Crystal  Space group  System  Theory  Remark  Result
rhombohedral PdGe64  R-3m  interstitial I (I(i))  r2SCAN  with the framework broken  binding energy of one added I atom -3.80 eV
Zr6C3O2  C2/m  interstitial I  r2SCAN  -  binding energy of one added I atom -4.99 eV; volume that one added I atom takes up 28.1 Å³; change of the cell's net moment with one I atom added 0.00 μB
orthorhombic Zr3InN  Cmcm  interstitial I (I(i))  r2SCAN  -  binding energy of one added I atom -5.32 eV; volume that one added I atom takes up 44.0 Å³; change of the cell's net moment with one I atom added 0.00 μB